DFT results

Ga3≡N• dangling bond near the HfO2/GaN(0001) interface, 1.2 Å into the GaN from interface 2, the N face, (000-1), of GaN against HfO2, total charge 0, reaction: N• + H2 → N-H + H by r²SCAN+rVV10 (remark: one path at one site in one model; the released atom ends up bonded, not free; the products have a lower arrangement; not checked against measurements) -> energy of the final state relative to the neutral dangling bond alone and H2 in the gas -1.22 eV